Calculated properties

Q: What does HSE06 hybrid DFT give for ordered CdS₀.₂₅Te₀.₇₅ in R3m (at the lattice parameters of Hg₄STe₃)?
A: The theoretical smallest direct gap is 1.080 eV.

Task: estimate the GGA-PBEsol result for CoIrY₂ in P4/mmm.
Answer: density 9.484 g/cm³, mean distance to the nearest neighbour 2.900 Å, lattice constant a 4.746 Å, lattice constant c 3.334 Å and mean distance from the Y site to its 8 nearest neighbours 2.900 Å

Task: estimate the GGA-PBEsol result for PSe₃Sn₂Te in C2.
Answer: density of states within about 0.4 eV of the Fermi level 0.340 states/eV per atom

Q: What does rVV10 give for CSe₂ in Cmce (at 1 GPa)?
A: The volume is 25.7 Å³ per atom.

Task: estimate the MACE-MPA-0 (machine-learned potential) result for NbSe₄Y in C2/c (remark: without LO-TO splitting).
Answer: top optical phonon 199 cm⁻¹

Task: estimate the HSE06 hybrid DFT result for ordered MgSe₀.₅S₀.₅ in P4̄m2 (uniaxial strain ε = -1% along [100]).
Answer: mean electron mass 0.25 electron masses

Q: What does MACE-MPA-0 (machine-learned potential) give for Al₂CNOSc in R3̄m?
A: The elastic constant C44 is 113.7 GPa, the Poisson's ratio (Hill average) is 0.236, the longitudinal speed of sound in a polycrystal is 9.942 km/s, the transverse speed of sound in a polycrystal is 5.845 km/s and the elastic Debye temperature is 860.3 K.

Task: estimate the SevenNet-l3i5 (machine-learned potential) result for Np in P4/nmm (+3.6% biaxial strain in the (001) plane).
Answer: lowest optical phonon at the zone centre (negative if imaginary) 30.81 cm⁻¹

Q: What does PET-OMat-S (machine-learned potential) give for Na2Cu2CrTe4 in C2/m?
A: The bulk modulus is 32 GPa.

Task: estimate the GGA-PBEsol result for C₄H₁₂I₄N₂ in P1̄ (at 8 GPa).
Answer: static permittivity 10.0

Task: estimate the GW (G0W0@r2SCAN) result for AlNbO4 in P21212 (+0.5% biaxial strain in the (100) plane).
Answer: theoretical band gap 3.85 eV

Task: estimate the HISS result for RuInF6 in R-3m (remark: not the ground state).
Answer: net moment 0.38 μB per atom